DFT results

Compound  Space group  Case  experiment  Method  Remark  Calculated bandgap energy [eV]
Ga2ScSb3Te9  -  isolated sheet  -  DFT (PBEsol)  -  0.00
CuPt-ordered In0.5Ga0.5Sb  -  biaxially strained by +2.4% in the (0001) plane  unstrained In0.5Ga0.5Sb (alloy, F-43m): band gap 0.43 eV  DFT (LDA)  -  0.00
YLuO3  R-3c  on the lattice of LaLuO3  -  HSE06+D3(BJ)-ATM  -  4.66
Sb2SeTe2  -  isolated sheet, ε = +1.5% along the shortest lattice translation, zero transverse strain  -  PBE0@PBE  -  1.66
BaSrHfZrO6  Pmmm  -  -  DFT (PBEsol)  -  3.37
CuInSn2P4 (copper indium tin phosphide)  I-4, No. 82  [001] axis strained uniaxially by +2.4%  -  HSE06+D3(BJ)  -  0.93
ordered YGa0.5Al0.5N2  P3m1, No. 156  -  -  DFT (PBEsol)  -  1.14
Ba2SiN2Cl2  C2/m  on the lattice of Sr2SiN2Cl2  -  hybrid DFT (HSE06)  -  4.13
Ag  R-3m, No. 166  [1-100] axis strained uniaxially by -3%  unstrained Ag (Fm-3m): band gap 0 eV (a metal, no gap)  SCC-DFTB (tight binding)  -  0.00
InAlO3  R3c  +1% biaxial strain in the (0001) plane  -  HSE06@PBE  -  3.93
Al4TiC4 (aluminum titanium carbide)  P-3m1, No. 164  -  -  optB88-vdW  -  0.00
CuZnAs (copper zinc arsenide)  F-43m, No. 216  -  -  PBE+D3(BJ)  -  0.00
A-type Lu2O3  -  biaxially strained by +0.75% in the (0001) plane  unstrained Lu2O3 (cubic, Ia-3): band gap 5.8 eV  HSE06@PBE  -  5.78
Na2WSe4 (sodium tungsten selenide)  P-62m, No. 189  -  -  hybrid DFT (HSE06)  doubtful: the step to a band edge, which was taken from another method's bands, may not hold here  0.50
K6Si2O7  P21/c, No. 14  at 16 GPa  -  DFT (PBE)  -  4.77
defect chalcopyrite Ga2ZnS4  I-4, No. 82  biaxially strained by -2% in the (001) plane  -  HSE06@PBE  -  3.50
ZrSi3O8  C2, No. 5  -  -  HSE06@PBE  -  6.96
cubic perovskite MgKF3  Pm-3m, No. 221  -  -  GW (G0W0 from LDA)  -  11.29
KFeHf2O6  Pmmm  -  -  DFT (PBE)  -  0.00
GeSc2Se2Te2  I-4m2, No. 119  -  -  HSEsol  -  0.69
MgZn7O8  Pm  +0.8% uniaxial strain along [010]  -  DFT (LDA)  -  1.05
La2YLuO6  Pm  -  -  vdW-DF-C09  -  3.86
Cs3RbCl4  Cmmm  +1% uniaxial strain along [010]  -  DFT (LDA)  -  4.54
ordered ZnS0.8Se0.2  R3m, No. 160  [11-20] axis strained uniaxially by -1.5%  -  DFT (PBE)  -  1.41